[HISS] N vacancy near the interface of SiO2 on Si3N4 (model 2), within a-Si3N4, 2.2 Å beyond interface 2, first shell of 3 Si (remark: one site in one model; the glass itself may hold the carrier; the defect moves or rebonds away from this site; the same calculation in HSE06 missed its lab check): E(-1/-3) − EV, with EV of amorphous Si3N4 = 4.93 eV